With r²SCAN+rVV10, we obtain for an orthorhombic (Pca2_1) Hf0.5Zr0.5O2(111) ferroelectric capacitor with Ru(0001) electrodes at zero bias (6 cation planes thick, ordered alloy, hcp Ru strained to fit the film, abrupt single-domain model, polarization counted from cubic fluorite, with La in place of all the outermost cations and 1/2 O removed for each outermost cation at its top interface, polarized toward the top interface) (remark: not checked against measurements) an n-type Schottky barrier shift at the top interface with respect to the stoichiometric case of 0.17 eV. With RPBE on r²SCAN+rVV10 geometries, we obtain for an orthorhombic (Pca2_1) Hf0.5Zr0.5O2(001) ferroelectric capacitor with Mo(110) electrodes at zero bias (8 cation planes thick, ordered alloy, bcc Mo strained to fit the film, abrupt single-domain model, polarization counted from cubic fluorite, with 1 O added for each outermost cation at its top interface, polarized toward the top interface) (remark: not checked against measurements) an n-type Schottky barrier shift at the top interface with respect to the stoichiometric case of 0.14 eV. Calculations on an orthorhombic (Pca2_1) Hf0.5Zr0.5O2(001) ferroelectric capacitor with W(110) electrodes at zero bias (8 cation planes thick, ordered alloy, bcc W strained to fit the film, abrupt single-domain model, polarization counted from cubic fluorite, with 1/6 O added for each outermost cation at its top interface, polarized away from the top interface) with LDA on r²SCAN+rVV10 geometries (remark: not checked against measurements) yield an n-type Schottky barrier shift at the top interface with respect to the stoichiometric case of -0.02 eV.